DFT results

the NV⁻ center in 3C-SiC with one side and one back Sn atom under (+2, +2, 0)% strain was studied in r2SCAN hyperfine tensor, where its anisotropic hyperfine constant b of ¹³C at C1 equals 18.7 MHz.